DFT results

## SrNb₅O₈ in P4/m, Zr_Nb (4-fold site), 1 of 10 replaced
HSE06 results
N(E) within ~0.4 eV of EF: 0.119 states/eV per atom

## Fe7Si in I4/mmm, (100) surface, 3.9 Å film
PBEsol results
N(E) within ~0.2 eV of EF: 1.096 states/eV per atom
spin polarization near EF: -42.70 %
largest on-site spin moment: 2.557 μ_B

## Ag₂Cu in P4/nmm, (001) face, film thickness 11.1 Å
r²SCAN results
average distance from each atom to its closest neighbor: 2.672 Å
separation of the film's two opposite outermost atomic planes: 8.935 Å
closest atom–atom distance: 2.447 Å

## chalcopyrite CuGaS2 in I-42d, Sc substituting for Cu, 1 in 10
PBEsol results
remark: doubtful: the moment doesn't fit the electron count, so bands are partly filled on this k-mesh
M_tot per cell: 1.234 μ_B
largest on-site spin moment: 0.460 μ_B

## CoPt₅ in Cmmm
r²SCAN results
N(E) within ~0.2 eV of EF: 0.923 states/eV per atom
spin polarization near EF: -12.53 %
largest on-site spin moment: 2.327 μ_B

## K₂AuCoO₄ in Amm2, (010) face, film thickness 6.6 Å
r²SCAN+rVV10 results
remark: doubtful: it includes the strain energy of another functional's geometry
surface formation energy: 0.3 J/m^2

## Ca4MgTe5 in R-3m, (11-20) surface, 8.8 Å film
HSE06 results
computed band gap Eg: 2.5 eV

## Sc₄Ag₂CuAl in R3̄m, (112̄0) face, film thickness 7.1 Å
r²SCAN results
surface formation energy: 1.3 J/m^2

## YGa₆Al in P4/mmm, V_Al⁰, relative to the pure elements, supercell of 64 atoms
PET-OMAD-S (machine-learned potential) results
ΔEf: 0.1 eV

## CaTi₂Ir₂ in I4/mmm, (100) face, film thickness 4.2 Å
HSE06 results
N(E) within ~0.2 eV of EF: 0.579 states/eV per atom

## Ta₂NbW₅ in I4/mmm
HSE06 results
N(E) within ~0.2 eV of EF: 0.394 states/eV per atom

## Ba₂MgAsSb, slab cut parallel to the (100) plane, roughly 10 angstroms thick, using the ordered phase's crystallographic axes
PBEsol+D3(BJ) results
electron affinity χ: 2.2 eV

## InGaTe₃ in Cmc2₁
HSE06+D3(BJ) results
median energy of optical excitations: 3.960 eV

## TiMo₃Ga₂C₂ in P3m1, (112̄0) face, film thickness 7.6 Å
r²SCAN+D3(BJ)-ATM results
remark: doubtful: it includes the strain energy of another functional's geometry
surface formation energy: 2.7 J/m^2

## CoAl₂ in P4/mmm, Si_Al, 1 of 16 replaced
r²SCAN results
substitution energy: 0.2 eV

## CaPtAl in P4/nmm, (100) face, film thickness 6.3 Å
PBEsol results
remark: doubtful
N(E) within ~0.2 eV of EF: 0.482 states/eV per atom

## CoSn₂ (cobalt distannide) in I4/mcm, Pt_Sn, 1 of 16 replaced
r²SCAN results
substitution energy: 0.0 eV

## Co₃Ni in P6₃/mmc, (101̄0) face, film thickness 8.5 Å
vdW-DF-cx results
N(E) within ~0.2 eV of EF: 0.879 states/eV per atom
spin polarization near EF: -59.34 %
largest on-site spin moment: 1.790 μ_B

## Ir₃Cu₂ in R3̄m
MACE-MPA-0 (machine-learned potential) results
elastic stiffness constant C44: 82.77 GPa
Poisson's ratio (Hill): 0.314
longitudinal wave speed cL in a polycrystal: 4.980 km s⁻¹
polycrystalline transverse sound velocity: 2.592 km s⁻¹
θD from elastic constants: 361.3 K

## Ca₈Pt₅Au in I4̄, V_Ca⁰ (site 1 of 2), relative to the pure elements, supercell of 28 atoms
r²SCAN+SOC results
remark: doubtful: it includes the strain energy of another functional's geometry
ΔEf: 1.5 eV

## Cs₃KHf₄Te₈ in R3m
PBEsol results
volume: 32 Å³/atom

## Ta₂HfVC₃ in P1
r²SCAN results
density ρ: 12.11 g/cm³
average distance from each atom to its closest neighbor: 2.123 Å
average distance from V to its 4 nearest neighbors: 2.091 Å
average distance from Hf to its 4 nearest neighbors: 2.234 Å

## Cs₂RbK₂CuSb₂ in R3̄m
r²SCAN results
cell length a: 6.211 Å
c lattice constant: 28.38 Å

## AlGaP₂Te₄Se₄ in P1
LDA results
remark: doubtful: it relaxed to a cell whose proportions differ from the given one's by over 8%
volume: 27 Å³/atom